r2SCAN meta-GGA gives an In atom (neighbours O at 2.07, 2.10, 2.10 and 2.44 Å; H at 1.80 Å; nearest metal Ga at 3.05 Å; 1.8 Å from the defect) at interstitial H (charge -1; as H on metal; nearest metals In at 1.8 Å, Ga at 3.0 Å, Ga at 3.0 Å, In at 3.0 Å and Zn at 3.1 Å) in low-density amorphous structure of InGaZnO₄ at 4.75 grams per cubic centimetre (remark: such values missed their lab check, which had only other elements; a learned potential made the glass; usually not the lowest form at this charge) a C_Q (e²qQ/h) of ¹¹⁵In of 285 MHz and a quadrupolar asymmetry parameter ηQ of 0.36.